With HSEsol, we obtain for Zn₇PbTl₂₄Cl₄₀ in I-4m2, #119 a net spin moment of 0.00 Bohr magnetons per atom.